Computed values

crystal	symmetry	case	theory	remark	result	lab value
B2NP	R3m, No. 160	-	MACE-MPA-0 (machine-learned potential)	-	compression modulus 218 GPa	-
LiRuN	P63mc	-	DFT-PBEsol	-	unit-cell edge length a 3.162 Å; cell length c 8.569 Å; theoretical density 5.462 g/cm³; average nearest-neighbour interatomic distance 2.055 Å; shortest Li–X distance (X in the first shell) 2.400 Å; longest Li–neighbour distance in the first coordination sphere 2.400 Å	-
GaVC2	P63mc, No. 186	-	DFT-PBEsol	without LO-TO splitting	highest phonon wavenumber at q = 0 (without LO–TO splitting) 871 1/cm	-
zincblende CuCl	-	ε = +2% along [001], all other strain components zero	GFN1-xTB (tight binding)	-	lowest q = 0 optical phonon frequency ν_opt (minus sign if imaginary) 210.5 1/cm	-
CaF2	Fm-3m	+1% uniaxial strain along [001]	DFT-PBE	-	calculated band-gap energy 7.05 eV	unstrained CaF2 (fluorite, Fm-3m): band gap = 12.2 eV (low temperature)
TiCr3O6	R3, No. 146	[1-100] axis strained uniaxially by -2%	MACE-MPA-0 (machine-learned potential)	-	strain energy 2.270 meV per atom; uniaxial stress (tension positive) -3.417 GPa	-
Ti3NbAl2C2	P-3m1, No. 164	ordering with P-3m1 symmetry, 17% of pairs unlike	DFT (LDA)	-	density of electronic states g(E) within roughly 0.4 eV on either side of the Fermi level 0.370 states/eV per atom; E − E(P3m1 ordering) -0.125 meV per atom	-
InAl3N4	P3m1, No. 156	-	PET-MAD-S 1.6 (machine-learned potential)	without LO-TO splitting	highest phonon wavenumber at q = 0 (without LO–TO splitting) 816 1/cm	-